Simulation summary

Q: What does SevenNet-l3i5 (machine-learned potential) give for Ga1 Sc3 (Pm$\bar{3}$m)?
A: The bulk elastic modulus is 69 GPa.

Task: estimate the HSE06 result for rhenium-site molybdenum in F3 O2 Re1 (P2$_{1}$/c) (1-in-8 replacement) (remark: doubtful).
Answer: computed widest band gap in the vicinity of the Fermi level 3.162 eV

Q: What does BEEF-vdW give for Mo5 Ta1 (P$\bar{3}$m1)?
A: The DOS within ~0.2 eV of E$_{F}$ is 0.547 states/eV per atom.

Task: estimate the PBEsol result for a neutral missing nitrogen atom (site 1 of 2) in Ga3 N6 Sc2 Y1 (C2/m) (supercell of 36 atoms).
Answer: computed widest band gap in the vicinity of the Fermi level 0.619 eV and computed electronic gap between occupied and empty levels 0.000 eV

Q: What does LDA give for a (001)-oriented film of Rh3 Ti2 (thickness of about 8 Å, with substitution of the outermost Rh by Co)?
A: The DOS within ~0.2 eV of E$_{F}$ is 1.115 states/eV per atom and the maximum site-projected spin moment is 0.000 μB.

Task: estimate the SevenNet-l3i5 (machine-learned potential) result for HfTa5Mo4 (P4/mmm).
Answer: bulk elastic modulus 191 GPa

Q: What does HSE12 give for the (100) facet of Cu1 Rh1 (I4$_{1}$/amd) (film thickness 11.1 Å)?
A: The work function is 5.1 eV.

Task: estimate the HISS result for the (101) facet of Ca1 Co1 Sb2 (P4/nmm) (film thickness 7.8 Å).
Answer: computed band gap 0.0 eV

Q: What does HISS give for the (001) facet of orthorhombic CaGeO$_{3}$ perovskite (film thickness 7.9 Å)?
A: The electron affinity is 3.8 eV.

Task: estimate the SevenNet-l3i5 (machine-learned potential) result for indium-site mercury in Cs2 I4 In1 Rb1 (P2/m) (1-in-4 replacement).
Answer: substitutional energy 0.8 eV

Q: What does HSE12s give for the (11$\bar{2}$0) facet of Li2 N2 Ti1 (P$\bar{3}$m1) (film thickness 4.6 Å)?
A: The electron affinity is 2.2 eV.

Task: estimate the r2SCAN+rVV10 result for Ru2 Si1 V1 (P4/mmm) (remark: doubtful).
Answer: DOS within ~0.4 eV of E$_{F}$ 0.627 states/eV per atom and near-E$_{F}$ spin polarization 82.43 %

Task: estimate the r²SCAN result for the (100) facet of Fe1 Mo1 Ni1 Rh1 (I$\bar{4}$m2) (film thickness 5.5 Å) (remark: doubtful: it includes the strain energy of another functional's geometry).
Answer: surface energy per unit area 2.7 J/m2

Q: What does HSE03 give for the (10$\bar{1}$0) facet of Rh3 Zn2 Zr1 (P$\bar{3}$m1) (film thickness 7.5 Å)?
A: The DOS within ~0.2 eV of E$_{F}$ is 0.339 states/eV per atom.

Q: What does rVV10 give for Cl6 Ge1 Li1 Na1 Pb1 (R3) (remark: doubtful: it includes the strain energy of another functional's geometry)?
A: The ΔH$_{f}$ is -1.5 eV/atom.

Q: What does HSE06+D3(BJ) give for W substituting for Ta in TaS2 (R-3m) (1 in 8)?
A: The substitutional energy is 2.0 eV.

Q: What does HSE06 give for the (110) facet of Ga2 Mn1 O4 (C2/m) (film thickness 14.3 Å) (remark: not the ground state)?
A: The electron affinity is 3.4 eV.

Task: estimate the PBEsol result for nitrogen-site phosphorus (site 2 of 2) in Mo1 N6 Sc5 (C2/m) (1-in-18 replacement).
Answer: DOS within ~0.4 eV of E$_{F}$ 0.357 states/eV per atom

Task: estimate the PBEsol+DMFT result for Fe6 Ge6 Mn1 (P6/mmm).
Answer: maximum dynamically screened moment of a d shell in the paramagnetic state 3.469 μB and highest instantaneous on-site magnetic moment of the d electrons 3.626 μB

Task: estimate the r2SCAN+D3(BJ)-ATM result for the (110) facet of Ca1 O2 Sr1 (P4/mmm) (film thickness 17.4 Å).
Answer: surface energy per unit area 0.7 J/m2

Q: What does r2SCAN+rVV10 give for a neutral missing nickel atom (site 3 of 3) in Ni3 Pd1 Se6 (R3) (supercell of 30 atoms)?
A: The DOS within ~0.4 eV of E$_{F}$ is 0.555 states/eV per atom.

Task: estimate the HSE06 result for the (110) facet of In2 S1 Se1 (Pmn2$_{1}$) (film thickness 7.6 Å).
Answer: average nearest-neighbour interatomic distance 2.538 Å, geometric slab thickness excluding atomic radii 6.831 Å and shortest interatomic distance d$_{min}$ 2.459 Å

Q: What does HSE06 give for Mo substituting for V in SrAgVO4 (P21/m) (1 in 4) (remark: doubtful: it relaxed to a cell whose proportions differ from the given one's by over 8%)?
A: The substitutional energy is 2.9 eV.

Task: estimate the vdW-DF2 result for the (110) facet of N5 Ti1 Zr4 (I4/m) (film thickness 20.1 Å) (remark: doubtful: it includes the strain energy of another functional's geometry).
Answer: surface energy per unit area 1.9 J/m2

Q: What does HSE06 give for rhodium-site cobalt (site 2 of 2) in Nb1 Rh1 (Pmma) (1-in-12 replacement) (remark: doubtful: it includes the strain energy of another functional's geometry)?
A: The substitutional energy is 1.8 eV.

Task: estimate the LDA result for the (10-10) surface of CsK2At3 (P-3m1) (4.5 Å film).
Answer: electron affinity 2.7 eV

Task: estimate the HSE06 result for a neutral silicon-on-nickel antisite (next to 5 Si and 3 V) in Ni2 Si3 V1 (R3m) (24-atom host supercell, chemical potentials taken from the elemental phases) (remark: doubtful: it includes the strain energy of another functional's geometry).
Answer: defect formation energy 1.7 eV

Q: What does PBEsol+U give for As2 Ba1 Mn1 O8 (C2/m) (remark: not the ground state; doubtful)?
A: The conduction-band effective mass is 1.47 mₑ.

Task: estimate the mBEEF result for Be1 S5 Zn4 (I$\bar{4}$m2).
Answer: m$_{h}$* (harmonic average over directions) 0.475 mₑ

Task: estimate the r²SCAN result for the (010) facet of Cu1 In1 Mg4 (C2/c) (film thickness 12.4 Å).
Answer: work function 3.8 eV

Q: What does PBEsol give for Fr2MoAgBr6 (Fm-3m)?
A: The maximum site-projected spin moment is 2.399 μB.

Q: What does HSE06 give for O4 Sr1 Te1 (P2/c)?
A: The computed direct band gap is 3.900 eV and the m$_{h}$* (harmonic average over directions) is 2.485 mₑ.